Calculated properties

YMg3Pt in P21/m; DFT (r2SCAN); R at λ = 450 nm 59 %; R at λ = 550 nm 66 %; R at λ = 633 nm 65 %; R at λ = 650 nm 65 %
TlSe-type In0.5Ga0.5Se in I4/mcm; r2SCAN+rVV10; R at λ = 450 nm 34 %; R at λ = 550 nm 33 %; R at λ = 633 nm 30 %; R at λ = 650 nm 29 %
Ba2MgPt4In3 in P-4m2; DFT (r2SCAN); R at λ = 450 nm 41 %; R at λ = 550 nm 58 %; R at λ = 633 nm 64 %; R at λ = 650 nm 64 %
Y2Pd3ZnSi4 in P-4m2; DFT (r2SCAN); R at λ = 450 nm 45 %; R at λ = 550 nm 44 %; R at λ = 633 nm 45 %; R at λ = 650 nm 46 %
MgPd2 in Pnma; DFT (r2SCAN); R at λ = 450 nm 55 %; R at λ = 550 nm 61 %; R at λ = 633 nm 64 %; R at λ = 650 nm 64 %
Y2PtAu in P21/m; DFT (r2SCAN); R at λ = 450 nm 40 %; R at λ = 550 nm 43 %; R at λ = 633 nm 57 %; R at λ = 650 nm 59 %
ordered PdSn0.5Ge0.5 in Pmc21; DFT (r2SCAN); R at λ = 450 nm 58 %; R at λ = 550 nm 59 %; R at λ = 633 nm 59 %; R at λ = 650 nm 58 %
Al8Hf3Sc in R3m; DFT (r2SCAN); R at λ = 450 nm 60 %; R at λ = 550 nm 62 %; R at λ = 633 nm 60 %; R at λ = 650 nm 60 %
TiCrC in P-62m; DFT (r2SCAN); R at λ = 450 nm 52 %; R at λ = 550 nm 56 %; R at λ = 633 nm 56 %; R at λ = 650 nm 57 %
NiPtTa4 in P4/mcc; DFT (r2SCAN); R at λ = 450 nm 53 %; R at λ = 550 nm 54 %; R at λ = 633 nm 57 %; R at λ = 650 nm 57 %
Ac2InNi2 in Cmmm; DFT (r2SCAN); R at λ = 450 nm 54 %; R at λ = 550 nm 58 %; R at λ = 633 nm 58 %; R at λ = 650 nm 58 %
Ba2MgAg3Bi4 in P-4m2; r2SCAN+rVV10; R at λ = 450 nm 50 %; R at λ = 550 nm 45 %; R at λ = 633 nm 45 %; R at λ = 650 nm 45 %